Calculated properties

DFT (PBEsol) run on Fe-Co compound FeCo (No. 187), (112̄0) face, 8.5 Å thick film (remark: doubtful) finished: work function φ = 4.57 eV
DFT (PBEsol) run on Ba-Sr compound Ba₃Sr (No. 225), (110) face, 6.8 Å thick film finished: work function φ = 2.48 eV